Calculated properties

Q: What does r2SCAN meta-GGA give for a (10-10)-oriented Os2B3 surface [P6_3/mmc, hexagonal] (10.1 Å thin film)?
A: The surface energy γ is 2.67 J m-2.

Q: What does r2SCAN meta-GGA give for a (100)-oriented V3Ru4Ni surface [I4/mmm, tetragonal] (10.5 Å thin film)?
A: The surface energy γ is 2.73 J m-2.

Task: estimate the AM05 result for a (100)-oriented Ag2ClBr surface [Fmm2, orthorhombic] (5.6 Å thin film) (remark: doubtful: it includes the strain energy of another functional's geometry).
Answer: surface energy γ 0.11 J m-2

Task: estimate the DFT (PBEsol) result for a (010)-oriented Sc3Cu surface [Pnma, orthorhombic] (13.0 Å thin film).
Answer: surface energy γ 1.57 J m-2

Q: What does PET-OMat-S (machine-learned potential) give for a (110)-oriented TiV5 surface [C2/m, monoclinic] (7.3 Å thin film)?
A: The surface energy γ is 2.29 J m-2.

Task: estimate the EAM (force field) result for the (110) surface of AgCu5 [Amm2] (6.7 Å film).
Answer: surface energy γ 1.27 J m-2

Q: What does vdW-DF-cx give for the (001) surface of HfCrP [Pnma] (11.2 Å film) (remark: doubtful: it includes the strain energy of another functional's geometry)?
A: The surface energy γ is 2.62 J m-2.

Task: estimate the SG4 result for a (001)-oriented α-UB2C surface (8.1 Å thin film) (remark: doubtful: it includes the strain energy of another functional's geometry).
Answer: surface energy γ 3.58 J m-2

Task: estimate the HSE06 hybrid DFT result for a (010)-oriented InGa2BAs4 surface [Cm, monoclinic] (7.8 Å thin film).
Answer: surface energy γ 0.46 J m-2

Q: What does MACE-MPA-0 (machine-learned potential) give for a (110)-oriented Cs4CrTe4 surface [I-42m, tetragonal] (10.6 Å thin film)?
A: The surface energy γ is 0.21 J m-2.

Task: estimate the MACE-MPA-0 (machine-learned potential) result for a (10-11)-oriented ScFe6Ge6 surface [P6/mmm, hexagonal] (11.3 Å thin film) (remark: not the ground state).
Answer: surface energy γ 1.44 J m-2

Q: What does DFT (PBEsol) give for a (11-20)-oriented TiTa6Nb2 surface [P-3m1, trigonal] (4.6 Å thin film)?
A: The surface energy γ is 2.49 J m-2.

Task: estimate the r2SCAN+SOC result for the (11-20) surface of Ca5ZnPb3 [P63/mcm] (9.4 Å film) (remark: doubtful: it includes the strain energy of another functional's geometry).
Answer: surface energy γ 0.82 J m-2

Q: What does PET-OMat-S (machine-learned potential) give for a (0001)-oriented Ru3Ir surface [P6_3/mmc, hexagonal] (8.6 Å thin film)?
A: The surface energy γ is 2.59 J m-2.

Task: estimate the r2SCAN+rVV10 result for a (11-20)-oriented Sr2NH surface [R-3m, rhombohedral] (13.2 Å thin film).
Answer: surface energy γ 1.11 J m-2

Task: estimate the r2SCAN meta-GGA result for a (010)-oriented LiLa2O3H surface [Immm, orthorhombic] (9.3 Å thin film).
Answer: surface energy γ 1.10 J m-2

Task: estimate the r2SCAN meta-GGA result for a (11-20)-oriented Co2NiSi3 surface [P-3m1, trigonal] (7.8 Å thin film).
Answer: surface energy γ 0.94 J m-2

Q: What does r2SCAN meta-GGA give for a (110)-oriented Ni3AgAl4 surface [P4/mmm, tetragonal] (4.1 Å thin film)?
A: The surface energy γ is 1.55 J m-2.

Q: What does DFT (PBEsol) give for the (101) surface of Nb8Ru [I4/mmm] (6.1 Å film)?
A: The surface energy γ is 2.86 J m-2.

Q: What does HSE06 hybrid DFT give for the (11-20) surface of CsLaSTe [R3m] (8.9 Å film)?
A: The surface energy γ is 0.40 J m-2.

Task: estimate the HISS result for a (110)-oriented Zr5Rh4Cu surface [P4/mmm, tetragonal] (4.6 Å thin film) (remark: doubtful: it includes the strain energy of another functional's geometry).
Answer: surface energy γ 1.53 J m-2

Q: What does DFT (PBEsol) give for a (010)-oriented Pd2NiTe4 surface [C2/m, monoclinic] (10.2 Å thin film)?
A: The surface energy γ is 0.64 J m-2.

Task: estimate the HSE06 hybrid DFT result for the (110) surface of Ni3CuAl2 [P4/mmm] (8.2 Å film) (remark: doubtful: it includes the strain energy of another functional's geometry).
Answer: surface energy γ 1.68 J m-2

Q: What does HISS give for a (100)-oriented MnFe7 surface [I4/mmm, tetragonal] (9.9 Å thin film) (remark: doubtful: it includes the strain energy of another functional's geometry)?
A: The surface energy γ is 1.88 J m-2.